Computed values

[scalar-relativistic r²SCAN] He + Zr system (two neutral atoms in free space), lowest-energy electronic solution found, head-on encounter, energy as ECM (remark: not checked against measurements): distance of closest approach (at 300 eV) = 0.4409 Å, distance of closest approach (at 1000 eV) = 0.2559 Å, distance of closest approach (at 3000 eV) = 0.1446 Å
[scalar-relativistic MP2] Cr + Mo system (two neutral atoms in free space), lowest-energy electronic solution found, head-on encounter, energy as ECM (remark: not checked against measurements; less sure, as one determinant describes the pair poorly; far from CCSD(T), as second order isn't enough): distance of closest approach (at 1 eV) = 1.366 Å, distance of closest approach (at 3 eV) = 1.345 Å, distance of closest approach (at 10 eV) = 1.287 Å, distance of closest approach (at 30 eV) = 1.173 Å
[scalar-relativistic r²SCAN] Ti + Au system (two neutral atoms in free space), lowest-energy electronic solution found, head-on encounter, energy as ECM (remark: not checked against measurements; r2SCAN's free Ti atom has a configuration that isn't the lowest in CCSD(T)): distance of closest approach (at 1 eV) = 1.837 Å, distance of closest approach (at 3 eV) = 1.750 Å, distance of closest approach (at 10 eV) = 1.575 Å, distance of closest approach (at 30 eV) = 1.354 Å, distance of closest approach (at 100 eV) = 1.094 Å
[scalar-relativistic MP2] O + Rh system (two neutral atoms in free space), lowest-energy electronic solution found, head-on encounter, energy as ECM (remark: not checked against measurements): distance of closest approach (at 1000 eV) = 0.4463 Å
[scalar-relativistic LDA] V + Pt system (two neutral atoms in free space), lowest-energy electronic solution found, head-on encounter, energy as ECM (remark: not checked against measurements): distance of closest approach (at 300 eV) = 0.853 Å, distance of closest approach (at 1000 eV) = 0.639 Å, distance of closest approach (at 3000 eV) = 0.4583 Å
[scalar-relativistic r²SCAN] As + Se system (two neutral atoms in free space), lowest-energy electronic solution found, head-on encounter, energy as ECM (remark: not checked against measurements): distance of closest approach (at 1000 eV) = 0.602 Å, distance of closest approach (at 3000 eV) = 0.4189 Å
[scalar-relativistic LDA] Ga + Ge system (two neutral atoms in free space), lowest-energy electronic solution found, head-on encounter, energy as ECM (remark: not checked against measurements): distance of closest approach (at 1000 eV) = 0.574 Å, distance of closest approach (at 3000 eV) = 0.3999 Å
[scalar-relativistic ωB97M-V] F + Na system (two neutral atoms in free space), lowest-energy electronic solution found, head-on encounter, energy as ECM (remark: not checked against measurements): distance of closest approach (at 1000 eV) = 0.3061 Å, distance of closest approach (at 3000 eV) = 0.1751 Å
[scalar-relativistic r²SCAN] Nb + Ru system (two neutral atoms in free space), lowest-energy electronic solution found, head-on encounter, energy as ECM (remark: not checked against measurements): distance of closest approach (at 1 eV) = 1.604 Å, distance of closest approach (at 3 eV) = 1.562 Å, distance of closest approach (at 10 eV) = 1.465 Å, distance of closest approach (at 30 eV) = 1.317 Å, distance of closest approach (at 100 eV) = 1.107 Å, distance of closest approach (at 300 eV) = 0.902 Å
[scalar-relativistic r²SCAN] an isolated pair of neutral Ag and Pb atoms, lowest electronic state found, head-on collision, by centre-of-mass energy (remark: not checked against measurements): distance of closest approach (at 300 eV) = 1.020 Å, distance of closest approach (at 1000 eV) = 0.764 Å, distance of closest approach (at 3000 eV) = 0.561 Å
[scalar-relativistic LDA] He + Ni system (two neutral atoms in free space), lowest-energy electronic solution found, head-on encounter, energy as ECM (remark: not checked against measurements): distance of closest approach (at 1000 eV) = 0.2211 Å, distance of closest approach (at 3000 eV) = 0.1217 Å
[scalar-relativistic LDA] La + Bi system (two neutral atoms in free space), lowest-energy electronic solution found, head-on encounter, energy as ECM (remark: not checked against measurements): distance of closest approach (at 300 eV) = 1.060 Å, distance of closest approach (at 1000 eV) = 0.793 Å, distance of closest approach (at 3000 eV) = 0.583 Å
[scalar-relativistic MP2] Cl + Mn system (two neutral atoms in free space), lowest-energy electronic solution found, head-on encounter, energy as ECM (remark: not checked against measurements; less sure, as one determinant describes the pair poorly): distance of closest approach (at 1 eV) = 1.657 Å, distance of closest approach (at 3 eV) = 1.578 Å
[scalar-relativistic Hartree-Fock] an isolated pair of neutral Li and Y atoms, lowest electronic state found, head-on collision, by centre-of-mass energy (remark: not checked against measurements): distance of closest approach (at 1 eV) = 2.064 Å, distance of closest approach (at 3 eV) = 1.707 Å, distance of closest approach (at 10 eV) = 1.331 Å, distance of closest approach (at 30 eV) = 1.038 Å, distance of closest approach (at 100 eV) = 0.729 Å, distance of closest approach (at 300 eV) = 0.502 Å
[scalar-relativistic PBE0] S + Ba system (two neutral atoms in free space), lowest-energy electronic solution found, head-on encounter, energy as ECM (remark: not checked against measurements): distance of closest approach (at 1 eV) = 1.883 Å, distance of closest approach (at 3 eV) = 1.815 Å, distance of closest approach (at 10 eV) = 1.654 Å, distance of closest approach (at 30 eV) = 1.428 Å, distance of closest approach (at 100 eV) = 1.136 Å, distance of closest approach (at 300 eV) = 0.845 Å
[scalar-relativistic PBE0] Sc + Kr system (two neutral atoms in free space), lowest-energy electronic solution found, head-on encounter, energy as ECM (remark: not checked against measurements): distance of closest approach (at 1 eV) = 2.389 Å, distance of closest approach (at 3 eV) = 2.057 Å, distance of closest approach (at 10 eV) = 1.718 Å, distance of closest approach (at 30 eV) = 1.408 Å, distance of closest approach (at 100 eV) = 1.077 Å, distance of closest approach (at 300 eV) = 0.808 Å